## Sn4PtSe10 (space group P-3m1), neutral Se interstitial, 45-atom cell, from the pure elements
r²SCAN results
remark: doubtful: it includes the strain energy of another functional's geometry
formation energy: 1.58 eV